the gas-phase protolysis WBr5 + HN(CH3)2 → W(N(CH3)2)Br4 + HBr
functional: ωB97X-D3(BJ)
d(W–N) of the new bond in the first product: 1.85 Å
Mayer bond order (MBO) of the newly formed W–N bond in the first product: 1.39
Hirshfeld charge of W in the first product: 0.45 e
length of the newly formed H–Br bond in the second product: 1.42 Å
second-product Mayer bond order for the newly created H–Br bond: 0.99